First-principles data

We ran rev-vdW-DF2 on the band of the antisymmetric Si-H stretch of SiH2 bonded to Cl and Si (one mode per cell) at the reacting site after the step SiH2Cl2(g) → SiH2Cl* + Cl* (at the two atoms of one dimer (bare Si and bare Si)) on otherwise H-passivated Si(001)-(2×1) surface (2.4 nm² cell) (remark: the product may have lower forms) and found that its harmonic frequency ω is 2147 cm^-1.

We ran r²SCAN+rVV10 on the band of the antisymmetric deformation of CH3 bonded to C (mixed with the antisymmetric deformation of CH3 bonded to N; scissor of CH2 bonded to C and N; 10 modes per cell) at the reacting site after the step Hf(NEtMe)4 → Hf(NEtMe)3* + NEtMe* on Si3N4(0001) (β phase, clean surface) (1.5 nm² cell) (remark: such values missed their lab check in r2SCAN+rVV10; the product may have lower forms) and found that its harmonic band position averaged over modes with intensities as weights is 1463 cm^-1 and its harmonic frequency with H replaced by D is 1056 cm^-1.